Computed values

| compound | symmetry | system | method | remark | result |
|---|---|---|---|---|---|
| BaTi2HfO6 | R3 | - | PET-OMat-S (machine-learned potential) | - | wavenumber of the lowest-lying optical phonon at the Brillouin zone centre (negative if imaginary) 94.57 cm-1 |
| Li2MnV3O10 | Pm | - | PBE+U | - | heat of formation -2.22 eV/atom |
| zinc-blende boron monophosphide | - | - | PBE | - | relative energy vs. the wurtzite polymorph -11.17 meV atom⁻¹ |
| BaAg2TiSe4 | I222 | -3% biaxial strain in the (010) plane, other dimensions held | PBE | - | E(ε) − E(0) 12.46 meV atom⁻¹; mean in-plane stress (negative in compression) -2.522 GPa |
| Cd2Sn2AsP3 | Pc | - | PET-OMAD-S (machine-learned potential) | - | average volume per atom 25.8 Å³/atom |
| CsVRe2O8 | P-3m1 | - | PBE+U | - | average volume per atom 20.6 Å³/atom |
| ordered In0.5Ga0.5As | Pmmn | - | PBE | doubtful: it includes the strain energy of another functional's geometry | heat of formation 0.02 eV/atom |
| Ta4NbN5 | Amm2 | -1% biaxial strain in the (001) plane | PBE | - | average volume per atom 10.8 Å³/atom |